At the r²SCAN level, a (10-10)-oriented surface of trigonal Nb2 Ru1 (P-3m1) (7.8-Å-thick slab) shows an average nearest-neighbor distance ⟨d_NN⟩ of 2.612 Å, a slab thickness between the outermost nuclei of 6.412 Å and a shortest interatomic distance of 2.472 Å.